Calculated properties

* CaCo2B2 (I4/mmm, no. 139): LDA spin-fluctuation repulsion parameter μₛ 0.03